Y$_5$SiSe$_5$(100) slab (C2/m), film 12.1 angstroms in thickness | r2SCAN meta-GGA | electron work function: 3.33 eV
Sc-Hf-Ir compound ScHfIr$_2$ (P4/mmm), (110)-oriented surface, film 4.4 angstroms in thickness | r2SCAN meta-GGA | electron work function: 4.00 eV
Mg3Ga2Al, (010) film, about 7 Å thick ({001} on the underlying tetragonal axes), with Ag for the outermost Mg | HSE12+SOC (remark: doubtful) | electron work function: 4.32 eV
Ca-La-Ru compound CaLa$_2$Ru (C2/m), (100)-oriented surface, film 12.6 angstroms in thickness | DFT (PBEsol) | electron work function: 2.71 eV
AuIn8 (I4/mmm), (100) surface, 19.6 Å film | DFT (PBEsol) | electron work function: 3.92 eV
V-Fe-Ga compound VFeGa (I4mm), (110)-oriented surface, film 10.0 angstroms in thickness | r2SCAN meta-GGA | electron work function: 4.72 eV
SnSeTe(110) slab (C2/m), film 7.6 angstroms in thickness | DFT (PBEsol) | electron work function: 4.83 eV
Ag2MoBr6, neutral Ag-on-Mo antisite in a sheet, 36-atom cell | DFT (PBEsol) | electron work function: 5.95 eV